Simulation summary

When ZrTaN (P4/mmm) is calculated with DFT-r2SCAN, the ΔH_f is -1.29 eV atom⁻¹.
We ran DFT-PBEsol on Sr2YS3 (I4/mmm, tetragonal) and found that its ΔH_f is -2.12 eV atom⁻¹.
When KSrSc2Zn8 (P6/mmm, hexagonal) is calculated with r2SCAN+rVV10, the ΔH_f is -0.26 eV atom⁻¹.
When TiFe5Si2 (R-3m, rhombohedral) is calculated with DFT-r2SCAN, the ΔH_f is -0.32 eV atom⁻¹.
We ran r2SCAN+rVV10 on Pd2Cd3 (P2/m) and found that its ΔH_f is -0.38 eV atom⁻¹.
We ran r2SCAN+rVV10 on Rh3Pb2Sn (P6/mmm, hexagonal) and found that its ΔH_f is -0.21 eV atom⁻¹.
When Fe3GaSe2 (P6_3/mmc, hexagonal) is calculated with DFT-r2SCAN, the ΔH_f is -0.21 eV atom⁻¹.
We ran r2SCAN+rVV10 on Cs2HfCl6 (Fm-3m, cubic) and found that its ΔH_f is -2.41 eV atom⁻¹.
We ran DFT-r2SCAN on RbAgIn2O4 (P-3m1, trigonal) and found that its ΔH_f is -1.49 eV atom⁻¹.
We ran r2SCAN+rVV10 on Ba4Sr4Bi3SbTe2 (C2, monoclinic) and found that its ΔH_f is -1.46 eV atom⁻¹.
When Mg26SnAs18 (R-3m, rhombohedral) is calculated with r2SCAN+rVV10, the ΔH_f is -0.72 eV atom⁻¹.
When Li17MnTiTa17O36 (Cm, monoclinic) is calculated with DFT-r2SCAN, the ΔH_f is -2.53 eV atom⁻¹.
When Co2NbAl (I4/mmm, tetragonal) is calculated with DFT-r2SCAN, the ΔH_f is -0.40 eV atom⁻¹.
When TlCuThSeS2 (Cmcm) is calculated with DFT-r2SCAN, the ΔH_f is -1.33 eV atom⁻¹.
We ran DFT-r2SCAN on CoSi4 (P4/mmm, tetragonal) and found that its ΔH_f is -0.09 eV atom⁻¹.
We ran DFT-HSE06 on Ga5Al4SbAs8 (Imm2, orthorhombic) and found that its ΔH_f is -0.49 eV atom⁻¹.
We ran r2SCAN+rVV10 on K2NaYF6 (P21/c) and found that its ΔH_f is -3.61 eV atom⁻¹.
We ran r2SCAN+rVV10 on LaCdPSe (P3m1) and found that its ΔH_f is -1.31 eV atom⁻¹.
When CaSnF6 (R-3, rhombohedral) is calculated with r2SCAN+rVV10, the ΔH_f is -3.36 eV atom⁻¹.
We ran r2SCAN+rVV10 on SrSnAs2 (I4/mcm, tetragonal) and found that its ΔH_f is -0.75 eV atom⁻¹.
When Sr3YAlNb4SiO14 (P2_1, monoclinic) is calculated with SCAN, the ΔH_f is -3.11 eV atom⁻¹.
When Cs3SiB11H2 (C2/m, monoclinic) is calculated with r2SCAN+rVV10, the ΔH_f is -0.15 eV atom⁻¹.
When BaCeO3 (Pnma) is calculated with r2SCAN+U, the ΔH_f is -3.52 eV atom⁻¹. In experiments on it, the formation enthalpy is -1688.6 kJ/mol (perovskite, powder, 298 K, solution calorimetry).
When Te2SO7 (Pmn2_1, orthorhombic) is calculated with r2SCAN+rVV10, the ΔH_f is -1.27 eV atom⁻¹.